## orthorhombic TiCaO3(001) surface (Pnma, no. 62), slab thickness = 5.3 Å
r²SCAN results
⟨dNN⟩: 1.939 Å
film thickness (nucleus to nucleus): 4.512 Å
shortest interatomic distance: 1.773 Å

## OsNbSb (F-43m, no. 216), neutral Os on the Sb site, 24-atom simulation cell
PBE0-1/3 results
remark: doubtful: the moment doesn't fit the electron count, so bands are partly filled on this k-mesh
computed largest energy gap near the Fermi level: 0.236 eV
computed highest occupied to lowest unoccupied eigenvalue gap: 0.000 eV
total spin moment per cell: 1.25 Bohr magnetons
largest local spin magnetic moment μ_spin: 0.888 Bohr magnetons

## Ti2NbTa3C6 (P3m1, no. 156), Sc incorporated on the Ti sublattice (site 1 of 2), 1-in-8 replacement
AM05 results
DOS within ~0.4 eV of EF: 0.309 states/eV per atom

## GaCd2AgO4(100) surface (I-42m, no. 121), slab thickness = 10.2 Å
HSE results
computed band-gap energy: 1.55 eV

## Cu3Pt (Fmmm, no. 69)
GGA-PBEsol results
Debye temperature (elastic): 312.0 K

## WCaSr2N4 (Pmn2_1, no. 31), Nb incorporated on the W sublattice, 1-in-4 replacement
HSE results
computed largest energy gap near the Fermi level: 2.139 eV
computed highest occupied to lowest unoccupied eigenvalue gap: 0.946 eV
total spin moment per cell: 1 Bohr magnetons
largest local spin magnetic moment μ_spin: 0.560 Bohr magnetons

## ZnAuCa4 (P4/mmm, no. 123), neutral vacancy on the Au sublattice, 24-atom simulation cell, with respect to the elemental phases
vdW-DF-C09 results
formation enthalpy: 1.97 eV

## CdNa2Br2Cl2 (Cmmm, no. 65)
PET-OMAD-S (machine-learned potential) results
mean atomic volume: 26.4 Å3/atom

## PdNi2Si4 (Cm, no. 8)
MACE-MPA-0 (machine-learned potential) results
mean atomic volume: 14.0 Å3/atom

## PtIr(10-11) surface (R-3m, no. 166), slab thickness = 7.1 Å
MGGAC results
WF: 5.40 eV

## AuBiTe (P213), (001) surface, 13.8 Å film
GGA-PBEsol results
WF: 4.28 eV

## SmPdP (P63/mmc)
GGA-PBEsol results
length of lattice vector a: 4.129 Å
c-axis length: 7.936 Å
density: 8.155 g/cm^3
⟨dNN⟩: 2.623 Å
shortest interatomic distance: 2.384 Å
measured: a = 4.198, c = 7.576 Å (Ni2In type)

## ZrO2, thin (110)-oriented layer, approximately 7 Å thick, with S on the outermost O sites
mBEEF results
CBM depth below vacuum: 4.15 eV

## AgNiPd6 (P4/mmm, no. 123), neutral Ni on the Pd site (next to 2 Ag, 2 Ni and 8 Pd), 32-atom simulation cell
GGA-PBEsol results
mean outward NN displacement Δr around the defect: -0.037 Å
max. displacement of host atoms: 0.062 Å

## Al6NbTi(010) surface (C2/m, no. 12), slab thickness = 5.7 Å
GGA-PBEsol results
γ_surf: 2.09 J/m²

## chalcopyrite MgGeP2, As incorporated on the P sublattice, 1-in-16 replacement
r²SCAN results
substitution energy: 0.11 eV

## MgRu2Ge2 (I4/mmm)
GGA-PBEsol results
mean atomic volume: 16.8 Å3/atom

## RhNb3 (Pm-3n, no. 223), Mn incorporated on the Nb sublattice, 1-in-24 replacement
GGA-PBEsol results
DOS within ~0.4 eV of EF: 0.923 states/eV per atom
spin polarization near the Fermi level: 0.97 %
largest local spin magnetic moment μ_spin: 2.189 Bohr magnetons

## RhCa8(111) surface (Fm-3m, no. 225), slab thickness = 19.1 Å
DFT-LDA results
remark: doubtful
DOS within ~0.2 eV of EF: 0.961 states/eV per atom

## Al2Co2RhRuTi2 (P-4m2, no. 115)
PBEsol+DMFT results
largest local d moment surviving at long times in the paramagnet: 0.289 Bohr magnetons
largest instantaneous d-electron local moment: 1.550 Bohr magnetons
quasiparticle mass enhancement: 1.393

## FeMnB2(010) surface (Amm2, no. 38), slab thickness = 7.2 Å
r²SCAN results
WF: 4.29 eV

## Ti3Ir (Fm-3m), (110) surface, 8.8 Å film
r²SCAN+SOC results
γ_surf: 2.14 J/m²

## Pd2LaBaSb2 (P-3m1, no. 164), neutral Ba on the La site, 24-atom simulation cell, with respect to the elemental phases
GGA-PBEsol results
remark: doubtful
formation enthalpy: 1.11 eV

## AlNiCo (I4_1md, no. 109), Ge incorporated on the Al sublattice (next to 2 Al, 6 Co and 4 Ni), 25% Ge doping
r²SCAN results
DOS within ~0.4 eV of EF: 0.630 states/eV per atom
spin polarization near the Fermi level: -33.63 %
largest local spin magnetic moment μ_spin: 1.762 Bohr magnetons

## Cd2MgTe2Se (P1, no. 1)
HSE results
average electron effective mass: 0.14 m0

## NbSmNaKO5(100) surface (P4/nmm, no. 129), slab thickness = 5.6 Å
GGA-PBEsol results
WF: 3.65 eV

## Pd6BaSb4 (P-6m2, no. 187), Cd incorporated on the Sb sublattice (9-fold site), 1-in-12 replacement
r²SCAN results
DOS within ~0.4 eV of EF: 0.461 states/eV per atom

## Ag8Ta (I4/mmm, no. 139)
TM results
E_f: 0.25 eV atom⁻¹

## Sn2AgAuPd (P3m1, no. 156)
PET-OMat-S (machine-learned potential) results
mean atomic volume: 21.2 Å3/atom

## Sn2Ga3PtCa3 (P31m, no. 157), neutral vacancy on the Sn sublattice, 27-atom simulation cell, with respect to the elemental phases
optB88-vdW results
remark: doubtful: it includes the strain energy of another functional's geometry
formation enthalpy: 0.77 eV

## Pt2Ag (P21/m), (001) surface, 8.3 Å film
HISS+SOC results
DOS within ~0.2 eV of EF: 0.583 states/eV per atom

## GeSi5 (R32), (0001) surface, 12.7 Å film, hydrogen-capped
SevenNet-l3i5 (machine-learned potential) results
surface energy γ relative to the bulk crystal and gas-phase H2: 0.157 J/m²